Mg₃Cd₅ in P3m1, No. 156, +1.5% uniaxial strain along [1-100]; DFT-PBEsol (remark: doubtful); strain energy Es: 0.576 meV/atom
Si2GeSn in Pm, +4.5% biaxial strain in the (010) plane; PET-MAD-S 1.6 (machine-learned potential); strain energy Es: 40.11 meV/atom; ⟨σ∥⟩ (tension positive): 5.546 GPa
trigonal K₃NaSe₂O₈, -1.5% uniaxial strain along [1-100]; DFT-PBEsol; strain energy Es: 0.548 meV/atom; tension-positive uniaxial stress: -0.721 GPa
SnGeSi₆ in Cm, No. 8, -0.8% biaxial strain in the (010) plane; PET-MAD-S 1.6 (machine-learned potential); strain energy Es: 1.550 meV/atom; ⟨σ∥⟩ (tension positive): -1.368 GPa
Ba₂Fe₄S₃Se₃ in Amm2, No. 38, +3% shear strain between [010] and [001]; SevenNet-l3i5 (machine-learned potential); strain energy Es: 0.473 meV/atom; shear stress: 0.249 GPa
24R-SiC, +0.8% biaxial strain in the (10-10) plane; PET-MAD-S 1.6 (machine-learned potential); strain energy Es: 1.953 meV/atom; ⟨σ∥⟩ (tension positive): 3.841 GPa
AlTaO₄ in Cmmm, No. 65, -1% biaxial strain in the (100) plane; DFT-PBEsol; strain energy Es: 4.032 meV/atom; ⟨σ∥⟩ (tension positive): -6.440 GPa
SiGe₃ in P4̄m2, No. 115, +3.6% biaxial strain in the (001) plane, other dimensions held; Tersoff (force field); strain energy Es: 31.29 meV/atom; ⟨σ∥⟩ (tension positive): 5.872 GPa
Ag in R3̄m, No. 166, -3% uniaxial strain along [1-100]; DFT-r2SCAN (remark: doubtful); strain energy Es: 4.561 meV/atom
SiO₂ in Fddd, No. 70, +2.4% uniaxial strain along [001]; non-SCC DFTB (tight binding); strain energy Es: 2.342 meV/atom; tension-positive uniaxial stress: 2.482 GPa
GeSiN₂O in P2₁, No. 4, +2% biaxial strain in the (100) plane, other dimensions held; DFT (LDA); strain energy Es: 8.159 meV/atom; ⟨σ∥⟩ (tension positive): 5.290 GPa
tetragonal ZrO₂, +1.5% biaxial strain in the (110) plane; DFT-PBEsol; strain energy Es: 5.845 meV/atom; ⟨σ∥⟩ (tension positive): 5.620 GPa